Within r²SCAN, the (112̄0) surface plane of Sr₂Ni₃ (P3̄m1) (8.1 Å thick) is found to have a mean nearest-neighbour distance of 2.475 angstrom, a slab thickness between the outermost nuclei of 6.471 angstrom and a shortest interatomic distance d_min of 2.298 angstrom.

Within HSE, the (101) surface of Ca3Al2O6 (I4/mmm) (3.6 Å film) is found to have a mean nearest-neighbour distance of 1.939 angstrom, a slab thickness between the outermost nuclei of 3.292 angstrom and a shortest interatomic distance d_min of 1.763 angstrom.

The (1 1 0) surface plane of Ni₄Si (I4/m) (3.8 Å thick) was studied in r²SCAN, where its mean nearest-neighbour distance equals 2.305 angstrom, its slab thickness between the outermost nuclei equals 2.647 angstrom and its shortest interatomic distance d_min equals 2.297 angstrom.

The (1 0 0) surface plane of U₂Pd₂In (P4/mbm) (7.5 Å thick) was studied in GGA-PBEsol, where its mean nearest-neighbour distance equals 2.634 angstrom, its slab thickness between the outermost nuclei equals 6.173 angstrom and its shortest interatomic distance d_min equals 2.396 angstrom.

A film, in (010) orientation, of In₅P₂Sb₃ (about 9 Å thick, orientation given in the ordered crystal's axes, with gallium in place of the outermost indium) was studied in GGA-PBEsol, where its mean nearest-neighbour distance equals 2.705 angstrom, its out-of-plane distance between the outermost atoms equals 6.003 angstrom and its separation between a replacement atom and the closest atom in the rest of the thin film equals 2.466 angstrom.

Within r²SCAN, the (101̄0) surface plane of Pd₂Au₃CuSn₆ (P3̄m1) (10.9 Å thick) is found to have a mean nearest-neighbour distance of 2.693 angstrom, a slab thickness between the outermost nuclei of 9.431 angstrom and a shortest interatomic distance d_min of 2.627 angstrom.

The (0 1 0) surface plane of Cs₂PdSb₂ (Cmcm) (22.6 Å thick) was studied in HSE, where its mean nearest-neighbour distance equals 3.076 angstrom, its slab thickness between the outermost nuclei equals 21.20 angstrom and its shortest interatomic distance d_min equals 2.670 angstrom.

Within r²SCAN, the (101̄0) surface plane of Co₅Ni (P6̄2m) (3.7 Å thick) is found to have a mean nearest-neighbour distance of 2.360 angstrom, a slab thickness between the outermost nuclei of 2.364 angstrom and a shortest interatomic distance d_min of 2.298 angstrom.

Within r²SCAN, the (112̄0) surface plane of V₂Mn₃CoSi₂ (R3m) (9.9 Å thick) (remark: doubtful) is found to have a mean nearest-neighbour distance of 2.386 angstrom, a slab thickness between the outermost nuclei of 8.381 angstrom and a shortest interatomic distance d_min of 2.294 angstrom.

Within HSE06+D3, a sheet of CuI (P-3m1) (2 layers) is found to have a mean nearest-neighbour distance of 2.627 angstrom, an out-of-plane distance between the outermost atoms of 11.08 angstrom and an average spacing between neighboring layers of 7.326 angstrom.

Within r²SCAN, the (1 0 1) surface plane of HfTa₄Nb₅ (P4/mmm) (12.9 Å thick) is found to have a mean nearest-neighbour distance of 2.770 angstrom, a slab thickness between the outermost nuclei of 11.87 angstrom and a shortest interatomic distance d_min of 2.636 angstrom.

The (1 1 0) surface plane of Zr₂FePd (P4/mmm) (4.5 Å thick) was studied in r²SCAN, where its mean nearest-neighbour distance equals 2.592 angstrom, its slab thickness between the outermost nuclei equals 2.371 angstrom and its shortest interatomic distance d_min equals 2.542 angstrom.

The (1 1 0) surface plane of AuCuIn (I4mm) (9.6 Å thick) was studied in r²SCAN, where its mean nearest-neighbour distance equals 2.774 angstrom, its slab thickness between the outermost nuclei equals 7.819 angstrom and its shortest interatomic distance d_min equals 2.729 angstrom.

Within r²SCAN, the (1 0 1) surface plane of Ti₂Ag (I4/mmm) (11.3 Å thick) is found to have a mean nearest-neighbour distance of 2.771 angstrom, a slab thickness between the outermost nuclei of 10.05 angstrom and a shortest interatomic distance d_min of 2.649 angstrom.

The (1 0 0) surface plane of YPd₅Al₂ (I4/mmm) (10.2 Å thick) was studied in r²SCAN, where its mean nearest-neighbour distance equals 2.604 angstrom, its slab thickness between the outermost nuclei equals 8.489 angstrom and its shortest interatomic distance d_min equals 2.469 angstrom.

The (1 0 0) surface plane of Ir₂Co₄Pt (Imm2) (3.9 Å thick) was studied in GGA-PBEsol, where its mean nearest-neighbour distance equals 2.411 angstrom, its slab thickness between the outermost nuclei equals 2.655 angstrom and its shortest interatomic distance d_min equals 2.275 angstrom.

Within r²SCAN, the (1 1 0) surface plane of HfPt₂Au (P4/mmm) (4.9 Å thick) is found to have a mean nearest-neighbour distance of 2.688 angstrom, a slab thickness between the outermost nuclei of 2.932 angstrom and a shortest interatomic distance d_min of 2.630 angstrom.

Within r²SCAN, the (0 1 0) surface plane of ScTi₂N₃ (Immm) (6.4 Å thick) is found to have a mean nearest-neighbour distance of 2.097 angstrom, a slab thickness between the outermost nuclei of 4.426 angstrom and a shortest interatomic distance d_min of 2.006 angstrom.

The (101̄0) surface plane of Y₃ZnGa₃Ge₂ (P6̄2m) (18.3 Å thick) was studied in r²SCAN, where its mean nearest-neighbour distance equals 2.719 angstrom, its slab thickness between the outermost nuclei equals 16.96 angstrom and its shortest interatomic distance d_min equals 2.580 angstrom.

The (0 1 0) surface plane of Ca₂Zn₃In (Cm) (9.1 Å thick) was studied in r²SCAN, where its mean nearest-neighbour distance equals 2.768 angstrom, its slab thickness between the outermost nuclei equals 7.225 angstrom and its shortest interatomic distance d_min equals 2.534 angstrom.

Within r²SCAN, the (101) surface of Ti4VGe3 (I4/mcm) (11.1 Å film) is found to have a mean nearest-neighbour distance of 2.562 angstrom, a slab thickness between the outermost nuclei of 9.971 angstrom and a shortest interatomic distance d_min of 2.400 angstrom.

Within r²SCAN, the (1 0 0) surface plane of InGa₂As₂Sb (Imm2) (8.4 Å thick) is found to have a mean nearest-neighbour distance of 2.510 angstrom, a slab thickness between the outermost nuclei of 7.220 angstrom and a shortest interatomic distance d_min of 2.427 angstrom.

Within r²SCAN, the (010) surface of AgCuNiSn (P21/m) (6.5 Å film) is found to have a mean nearest-neighbour distance of 2.603 angstrom, a slab thickness between the outermost nuclei of 4.748 angstrom and a shortest interatomic distance d_min of 2.486 angstrom.

The (001) surface of Pd6Al5 (Immm) (12.9 Å film) was studied in r²SCAN, where its mean nearest-neighbour distance equals 2.567 angstrom, its slab thickness between the outermost nuclei equals 10.83 angstrom and its shortest interatomic distance d_min equals 2.486 angstrom.